Calculated properties

Within DFT-LDA, SrSeS (Cc) is found to have an average distance from the Sr site to its 8 nearest neighbors of 3.050 Å.